wurtzite gallium(III) antimonide, (101̄0) face, 11.2 Å thin film / LDA / electron affinity: 4.1 eV [observed: GaSb (cubic, F-43m): electron affinity = 4.06 eV (300 K)]
Al₃PSb₂ (Imm2), Si_Al (next to 2 P and 2 Sb), 6.67% Si doping / PBEsol (remark: doubtful) / net μ_spin per cell: 0.248 μ_B / maximum spin magnetic moment on a single atom: 0.025 μ_B
indium metal (In) (Im3̄m), (111) face, 5.5 Å thin film / PBE (remark: doubtful) / total DOS at the Fermi energy: 0.546 states/eV per atom
RhCo (C2/m), (100) face, 4.2 Å thin film / PBEsol / E_surf: 2.3 J/m²
Na₃BSe₃ (C2/c) / LDA / electron band mass: 1.32 m_0
Ga₄Sb₂AsP (P4̄2m) / PBE / maximum zone-centre vibrational frequency of the computational cell: 299.1 cm-1 / ΔE_mix vs. P4̄3m Ga₄As₃P and P4̄3m Ga₄Sb₃P: 18.11 meV per atom
Zr₂N₂ClBr (R3m), freestanding sheet, layer number N = 1 / LDA (remark: doubtful) / VBM depth below vacuum: 6.9 eV
InGaN₂ (Cm), C_N (site 6 of 6), 1 out of 18 / RPBE / calculated electronic gap between occupied and empty levels: 0.086 eV